Task: estimate the DFT-r2SCAN result for antimony substituted for silicon at the coincidence interface between silicon-terminated CoSi₂(111) and tantalum-terminated WC-structured TaN(0001) (solute coverage 1 atom per 0.86 nm², 7:12 coincidence cell, 10.9° rotation, TaN strained -2.2% and -2.2%) (remark: this method missed its lab check; an idealized interface, with no sites tried inside the TaN; the conductor would break within itself first).
Answer: Rice-Wang change in cleavage work per impurity atom (negative when embrittling), impurity left on the CoSi₂ side of the cleaved interface -2.19 eV and change in work of separation per unit area, solute on the CoSi₂ fracture surface -0.41 J/m²

Task: estimate the r2SCAN+rVV10 result for the band of the bend of OH bonded to Hf and Si (one mode per cell) at the reacting site before the step O-H* + O-Hf(OH)3* → (O)2Hf(OH)2* + H2O (earlier: HfCl4 binds at O-H and loses Cl as HCl, then H2O replaces the grafted group's Cl with OH, releasing HCl (three times)) on amorphous SiO₂ surface with 4.1 OH groups per nm² (A_cell = 1.5 nm²) (remark: not checked against measurements; one small patch, and a learned potential made the glass).
Answer: per-cell infrared absorption intensity for light polarized normal to the surface 100 km/mol

Q: What does DFT-r2SCAN give for an O atom (bonded to 3 Ga; 3.97 Å from the defect) at interstitial H (charge -1; as H on metal; nearest metals Ga at 1.6 Å, Ga at 2.0 Å, Ga at 2.7 Å, Ga at 2.9 Å and Ga at 2.9 Å) in non-crystalline Ga₂O₃ (remark: not checked against measurements; a learned potential made the glass; usually not the lowest form at this charge; without the cell's charged background, about 0.2 eV higher per unit of positive charge; with the core hole its sign may differ)?
A: The initial-state O 1s core-level binding energy shift relative to the O average in the defect-free film is 0.02 eV and the initial-state ΔBE(O 1s) vs. the same atom without the defect is -0.35 eV.

Q: What does DFT (LDA) give for the polar Pca2₁ phase of ZrO₂ with 6.25 cat.% La and compensating vacancies on 1.56% of O sites (epitaxially strained to the (111) plane of the polar phase at +2% biaxial strain, in its own lowest-energy orientation, single Zr₃₀La₂O₆₃ SQS) (remark: not checked against measurements)?
A: The relative energy with respect to the ferroelectric Pca2_1 film is 0.0 meV per formula unit.

Task: estimate the DFT-r2SCAN result for a missing O atom neighboring C substituting for N in sinoite (Si₂N₂O) (lowest-energy structure taken separately for each charge) (remark: the supercell may bias an open shell's anisotropy; not checked against measurements).
Answer: slope of the defect formation energy versus biaxial strain in the (001) plane (tensile positive) for charge state 0 161 meV/% and slope of defect formation energy vs. axial tensile strain, uniaxial stress in the [100] direction, q = 0 144 meV/%

Q: What does r2SCAN+rVV10 give for mixed H/Cl-terminated Ge(110), made from the one-H-per-top-Ge-atom surface by replacing 6.6 H per nm² with Cl (A = 1.36 nm² per surface cell) (remark: from a provisional projection)?
A: The mean ICOHP per Cl–Ge bond, added Cl with 1 Ge neighbours is -6.36 eV and the ICOBI-derived mean bond order of Cl–Ge bonds formed by added Cl having 1 Ge in the first coordination shell is 0.89.

Task: estimate the r2SCAN+rVV10 result for the reaction Si-C + HBr → Si-Br + H-C of one molecule with one Si-C bond in amorphous silicon oxycarbide with 9% C and no H (modelled as Si42C10O64) (at one 1.85 Å bond picked as typical, with the attacked Si bonded to 3 O and 1 C, and the leaving C to 4 Si at angles of 106°, 114° and 122° to the bond, with the molecule beside it, before it reacts) (remark: the glass is a bond-switching model).
Answer: net atomic charge on the attacked Si (Bader) 3.14 e, partial charge (Bader) on the leaving C -2.76 e, QTAIM charge of the molecule's Br atom -0.14 e and net atomic charge of the transferred H from Bader analysis 0.16 e

Q: What does harmonic transition-state theory on r2SCAN+rVV10//rev-vdW-DF2 give for the reaction Ru(acac)2(CO)2* → Ru(acac)2(CO)* + CO* on Ru(0001) precovered with 5.7 NH per nm² (1.59 nm² cell, acac: acetylacetonate) (remark: the same calculation in rev-vdW-DF2 missed its lab check on clean surfaces' barriers; may be too fast, as any rise to the separated fragments isn't counted)?
A: The log10 of the forward rate coefficient in s⁻¹ at 200 °C is 9.3, the log10 of the forward rate coefficient in s⁻¹ at 300 °C is 9.8 and the log10 of the forward rate coefficient in s⁻¹ at 400 °C is 10.2.

Q: What does optB88-vdW//rev-vdW-DF2 give for the SiH₃Cl* → SiH₃* + Cl* step on Si-terminated t-WSi₂(112) at a CH₃ precoverage of 4.8 nm⁻² (lateral cell area: 1.24 nm²) (remark: not checked against measurements)?
A: The reaction energy for separately adsorbed reactants and products is 0.35 eV.

Q: What does r2SCAN on HSE06 geometries give for Ta substituting for Hf neighboring Al substituting for Zr in HfZrO₄ in Pc (polar orthorhombic phase, Hf and Zr in alternate (001) planes, charge -1, spin 1/2, about C1 symmetry, nucleus: Zr with 7 O at 2.05 to 2.31 Å, 3.43 Å from the atom with the most spin)?
A: The spin density integrated over the atom's Voronoi cell is 0.009 electrons.

Q: What does HSE06 on r2SCAN geometries give for an O atom (bonded to 2 Ga and 1 Zn; 2.85 Å from the defect) at an O vacancy with one H 4.0 Å away (charge -1; as H on metal; the missing O was bonded to 1 Ga and 2 Zn; the metals nearest to the vacant site are Zn at 1.4 Å, Zn at 1.7 Å, Ga at 2.1 Å, Ga at 3.1 Å and Zn at 3.2 Å) in amorphous gallium zinc oxide with an atomic Ga:Zn ratio of 1:2 (remark: such values missed their lab check; a learned potential made the glass; metals trap two of the electrons, and in HSE06 such forms are almost never as stable as charge +1)?
A: The NQCC C_Q for ¹⁷O is 4.48 MHz.

Q: What does r2SCAN+rVV10 give for the reaction OH(surface) + 1/2 Cl2(g) → Cl(surface) + 1/2 O2(g) + 1/2 H2(g) on Si(111) with each top Si singly capped by OH, 0.9 OH per nm² of which are replaced by Cl (A = 1.15 nm² per surface cell) (remark: this method missed its lab check on metals)?
A: The average reaction energy from zero to this coverage is 1.32 eV.

Q: What does DFT-r2SCAN give for layered hexagonal (held flat) AlN with Ga on 16.7% of the cation sites and Y on 16.7% of the cation sites (stress-free, one quasi-random Al32Ga8Y8N48 cell) (remark: not checked against measurements)?
A: The relative energy with respect to the wurtzite phase is 270.2 meV per formula unit.

Task: estimate the ωB97M-V//ωB97X-D3(BJ) result for the entrance-channel complex of the gas-phase abstraction reaction Sb(N(CH₃)₂)3 + Cl -> Sb(CH₃NCH₂)(N(CH₃)₂)2 + HCl (doublet state) (remark: not checked against measurements).
Answer: enthalpy relative to the separated reactants at 298 K -163.4 kJ/mol

Q: What does RPBE on r2SCAN geometries give for Cd diffusion by exchange with a vacancy in tetragonal Nb₄N₃ in I4/mmm (substitutional on the Nb site, paired with V_Nb) (remark: not checked against measurements; activation energies built on it missed their lab check)?
A: The in-plane migration barrier, (001) plane is 3.46 eV, the upper limit on the migration energy for diffusion in all three dimensions is 4.03 eV and the maximum saddle-point energy of the dopant-moving jumps, with the lowest dopant–vacancy pair as zero is 2.04 eV.

Q: What does DFT-r2SCAN give for the 11 non-hydroxyl O atoms (those within 4 Å of the defect) at interstitial H (charge +1; as a hydroxyl; nearest metals Zn at 2.5 Å, Ga at 2.5 Å, Zn at 2.5 Å, Zn at 2.6 Å and Zn at 2.7 Å) in amorphous gallium zinc oxide with an atomic Ga:Zn ratio of 1:5 (remark: not checked against measurements; a learned potential made the glass; without the cell's charged background, about 0.2 eV higher per unit of positive charge)?
A: The mean O 1s binding energy shift in the initial-state approximation, relative to the same atoms without the defect is 0.11 eV.

Task: estimate the HISS result for a Si vacancy with added H near the interface of HfO2/SiO2 on Si0.75Ge0.25(001) strained to Si (3.1 Å from interface 1 into the Si₀.₇₅Ge₀.₂₅, whose upper (001) face abuts SiO₂) (remark: one site in one model; the defect moves or rebonds away from this site; not checked against measurements).
Answer: binding energy with respect to atomic H (positive = exothermic binding), q = -2 → -2 2.57 eV

Task: estimate the LAK on r2SCAN geometries result for a Ga atom (bonded to 5 O; 3.68 Å from the defect) at an O vacancy holding one H (charge +1; as H on metal; the missing O was bonded to 3 Ga and 1 Zn; nearest metals Ga at 1.7 Å, Ga at 2.1 Å, Ga at 2.3 Å, Zn at 2.8 Å and Ga at 3.5 Å) in amorphous gallium zinc oxide with an atomic Ga:Zn ratio of 5:1 (remark: such values missed their lab check; a learned potential made the glass).
Answer: ⁷¹Ga quadrupolar coupling constant C_Q 13.8 MHz

Q: What does r2SCAN with semicore states give for a Zn atom (bonded to 4 O at 1.88 to 2.09 Å) in amorphous indium zinc oxide with an atomic In:Zn ratio of 1:5 (pristine structure from quench run 5) (remark: such values missed their lab check; a learned potential made the glass)?
A: The ⁶⁷Zn quadrupole coupling constant (C_Q) is -24.8 MHz.

Task: estimate the LDA on r2SCAN+rVV10 geometries result for the Pt(111)/w-AlN(0001)/Pt(111) capacitor in short circuit (8 cation planes thick, fcc Pt strained to fit the film, abrupt single-domain model, with 1/3 N removed for each outermost cation at its top interface, at the top electrode) (remark: the same calculation in r2SCAN+rVV10 missed its lab check; an electrode reconstructed; includes any change in the interface's bonding).
Answer: change in electron barrier height on polarisation reversal (pointing away from the electrode minus towards it) 1.37 eV

Task: estimate the DD-PBE0 on HSE06 geometries result for S on O's site in monoclinic ZrO2 in P21/c (charge -1, spin 1/2, on the O site with 3 Zr at a mean 2.09 Å, about C1 symmetry, nucleus: S with 4 Zr at 2.39 to 3.07 Å and 2 O at 2.69 to 2.72 Å, part of the defect, 2.42 Å from the atom with the most spin).
Answer: e²Qq/h of ³³S -7.30 MHz and spin density integrated over the atom's Voronoi cell 0.013 electrons

Q: What does DFT-HSE06 give for a N interstitial neighboring In substituting for Ga in GaN (M_tot = 1 μ_B at q = +2, M_tot = 2 μ_B at q = +1) (remark: the pair isn't bound at some charges; such barriers missed their lab check, and real ones can be far lower)?
A: The classical activation energy for electron capture at charge +2, from the CC diagram is 0.63 eV, the Eb (Marcus), electron capture, q = +2 is 0.95 eV, the ΔEb for hole capture, q = +1 (classical, from potential energy curves along the configuration coordinate) is 0.05 eV and the activation barrier for capture of a hole at charge +1, Marcus model is 0.06 eV.

Task: estimate the LC-ωPBE-D3(BJ)/SMD//B3LYP-D4 result for the aqueous cleavage of the Sn-O bond of Sn(CH3)(OH)2-OSn(OH)2CH3 (a cluster model of a tin-oxo resist) by NH3 (3 further explicit waters, etchant at 1 mol/L, a path on which the metal first binds the new group) (remark: this method missed its lab check; includes the metal's uptake of water; the metal may hold too few waters; forms with a further bridge, which can be much lower, were left out).
Answer: Gibbs energy change ΔG for forming the prereaction complex from the separated reactants at 25 °C -13.5 kJ/mol, first transition-state free energy referenced to the reactants at infinite separation (tin–nitrogen bond formation, 25 °C) 9.5 kJ/mol, Gibbs free energy of the intermediate (bond intact, new non-water ligand on the metal) relative to the separated reactants at 25 °C -32.1 kJ/mol, G_rel(TS2) at 25 °C (Sn–O bond rupture, isolated reactants = 0) -5.7 kJ/mol and G(product complex) − G(separated reactants) at 25 °C -11.6 kJ/mol

Task: estimate the rev-vdW-DF2//r2SCAN+rVV10 result for the removal of one surface atom as Ir(g) on O adsorbed on clean Ir(111), coverage 23.6 nm⁻² (A = 0.76 nm² per surface cell) (remark: not checked against measurements; a rebuilt layer, which a real surface needn't reach; an upper bound; r2SCAN+rVV10's magnetism here may be an artefact).
Answer: E_removal (easiest site found, any ligands from the surface) 7.91 eV